| compound | space group | case | method | average electron effective mass [m₀] |
|---|---|---|---|---|
| C8H4N2S2 | P21/c | at 6 GPa | r2SCAN+rVV10 | 3.36 |
| caesium hexachlorotantalate | R-3 | - | r²SCAN | 1.28 |